We ran r2SCAN+rVV10 with HSE06 band edges on Im-3m Fe(110) on P-4m2 Ga2AsP(100) [zincblende (110)] (remark: this method failed a lab check: a barrier's change between two metals on one substrate) and found that its n-type barrier height is 0.827 eV and its p-type barrier height is 0.932 eV.

We ran r2SCAN+rVV10 with HSE06 band edges on a cubic NdS(100)/orthorhombic GeSe(001) Schottky contact (remark: this method failed a lab check: a barrier's change between two metals on one substrate; 4f levels left out) and found that its n-type barrier height is 0.715 eV and its p-type barrier height is 0.616 eV.

When Ir on GaAs is measured, the Schottky barrier for electrons is 0.9 eV (film, 1e+16 carriers per cm³, MOCVD-grown GaAs, metal deposited in UHV, I-V). We ran r2SCAN+rVV10 with HSE06 band edges on a cubic Ir(111)/cubic GaAs(111)B Schottky contact, coincidence cell 2 (remark: this method failed a lab check: a barrier's change between two metals on one substrate) and found that its n-type barrier height is 0.604 eV and its p-type barrier height is 0.702 eV.

When Fm-3m TiC(100) on P2/c GdTaO4(11-1) is calculated with r2SCAN+rVV10 with HSE06 band edges (remark: this method failed a lab check: a barrier's change between two metals on one substrate; 4f levels left out), the n-type barrier height is 1.93 eV and the p-type barrier height is 3.67 eV.